First-principles data

B substituting for Si in plane 3 (site 2, 4 Si neighbors) at the a-Ti0.50Si0.50/Si interface, sample 10; a tunnelling model on HSE06 (unrelaxed); log₁₀ of the contact resistance-area product in Ω·cm²: -9.06